Simulation summary

At the B3LYP-D4/C-PCM with no outer waters level, [VF5(OH)]²⁻ in aqueous solution (octahedral, doublet) shows a maximum harmonic vibrational wavenumber of 3772 1/cm.
According to B3LYP-D4/C-PCM with no outer waters, the aqueous [Zn(C6H15NO3)(H2O)2]²⁺ ion (distorted octahedral, singlet, ligand bound by 3 alcohol OH and 1 amine N, protonated at coordinated alcohol O ×3; ligand, in any protonation state: triethanolamine) has a maximum harmonic vibrational wavenumber of 3829 1/cm.
At the B3LYP-D4/C-PCM with no outer waters level, the aqueous [Sn(H3SiO4)2(OH)2(H2O)2] complex (octahedral, singlet, ligand bound by 2 O, protonated at O ×6; ligand, in any protonation state: silicate) shows a maximum harmonic vibrational wavenumber of 3818 1/cm.
According to B3LYP-D4/C-PCM with no outer waters, the aqueous [Rh(CH3N5)(OH)(H2O)4]²⁺ ion (octahedral, singlet, ligand bound by 1 ring N, protonated at ring N; ligand, in any protonation state: 5-aminotetrazolate) has a maximum harmonic vibrational wavenumber of 3773 1/cm.